Simulation summary

W(110) (clean surface), MoCl5 adsorbed on a full inhibitor layer of 1-octanethiol (bound by OctSH → C8H17S* + ½ H2; 6.1 per nm²), lateral cell area: 1.48 nm² by r2SCAN+rVV10 (remark: the adsorbed precursor is ionized, so this holds only at about one per cell) => minimum Cl(molecule)–H(inhibitor) distance 2.84 Å, height of the precursor Mo atom above the topmost heavy atom of the undisturbed layer 3.7 Å, net Bader charge on the adsorbed molecule -0.41 e
disordered RuO<sub>2</sub> layer on Ru(0001), with 3.8 OH per nm² (a model of ruthenium's native oxide), MoCl5 adsorbed on a full inhibitor layer of aniline (bound by aniline + OH* → C6H6N* + H2O; 3.8 per nm²), lateral cell area: 1.57 nm² by r2SCAN+rVV10 (remark: one patch of a glass that a learned potential made; the adsorbed precursor is ionized, so this holds only at about one per cell) => minimum Cl(molecule)–H(inhibitor) distance 2.58 Å, height of the precursor Mo atom above the topmost heavy atom of the undisturbed layer 1.3 Å, net Bader charge on the adsorbed molecule -0.61 e